Simulation summary

InGa2AlSb4 [Cm]
functional: PET-OMat-S (machine-learned potential)
Voigt–Reuss–Hill shear modulus: 23.92 GPa
Young's modulus E in the Hill approximation: 60.29 GPa
Poisson's ratio from the Hill-averaged bulk and shear moduli: 0.260
calculated Vickers hardness (empirical relation): 3.611 GPa
polycrystalline longitudinal sound velocity: 3.829 km s⁻¹
transverse sound velocity v$_t$ of the polycrystalline aggregate: 2.180 km s⁻¹